the gas-phase dissociative electron attachment e⁻ + SnMe3(OPh) → SnMe3 + OPh⁻ / B2GP-PLYP-D3(BJ)//ωB97X-D3(BJ) (remark: not checked against measurements) / thermochemical threshold energy at 0 K: 0.77 eV
dissociative ionization of gaseous CHClI into CHCl + I⁺ + 2 e⁻ by electron impact / PBE0-D3(BJ)//ωB97X-D3(BJ) (remark: not checked against measurements; a ground state's spin is unsure) / thermochemical threshold energy at 0 K: 13.03 eV
gas-phase ion-pair formation e⁻ + GeH2Et2 → GeH2Et⁻ + C2H5⁺ + e⁻ / PBE0-D3(BJ)//ωB97X-D3(BJ) (remark: not checked against measurements) / thermochemical threshold energy at 0 K: 9.85 eV
gas-phase ion-pair formation e⁻ + 1,3-C4H6 → CH2CHCHCH⁺ (rearranged) + H⁻ + e⁻, parent molecule: 1,3-butadiene / ωB97M-V//ωB97X-D3(BJ) (remark: not checked against measurements) / thermochemical threshold energy at 0 K: 10.84 eV
neutral loss of OH on electron ionization of gaseous GeH(OH)2 (products: GeH(OH)⁺ + OH + 2 e⁻) / ωB97M-V//ωB97X-D3(BJ) (remark: not checked against measurements) / thermochemical threshold energy at 0 K: 11.69 eV
dissociative ionization of gaseous TaO(OH)2 into Ta(OH)2 + O⁺ + 2 e⁻ by electron impact / B2GP-PLYP-D3(BJ)//ωB97X-D3(BJ) (remark: not checked against measurements; a ground state's spin is unsure; spin-contaminated) / thermochemical threshold energy at 0 K: 21.62 eV
gas-phase negative ion formation via e⁻ + BH(OH) → B(OH) + H⁻ / B2GP-PLYP-D3(BJ)//ωB97X-D3(BJ) (remark: not checked against measurements) / thermochemical threshold energy at 0 K: 1.88 eV
the gas-phase ion-pair formation e⁻ + SnO2 → SnO⁺ + O⁻ + e⁻ / PBE0-D3(BJ)//ωB97X-D3(BJ) (remark: not checked against measurements) / thermochemical threshold energy at 0 K: 10.41 eV